First-principles data

r²SCAN run on RhLi3F6 [R-3] finished: V/N = 10.5 Å3/atom
r2SCAN+rVV10 run on Sb2Br9 [P-3m1] finished: Sb 5s PDOS per atom integrated over occupied states = 1.5, normalized first moment of the occupied Sb 5s projected density of states about EF = -9.81 eV, Sb 5p PDOS per atom integrated over occupied states = 2.3, Br 4p PDOS per atom integrated over occupied states = 5.3, normalized first moment of the occupied Br 4p projected density of states about EF = -1.58 eV
r2SCAN+U run on Cs4NaNp3O12 [I4/mmm] finished: energy above the convex hull = 15 meV atom⁻¹, ρ = 6.99 g/cm3
r²SCAN run on Rh6WSc [P4/mmm] finished: Bader volume averaged over Sc sites = 9.2 Å^3, Bader volume averaged over W sites = 13.1 Å^3, Bader volume averaged over Rh sites = 15.5 Å^3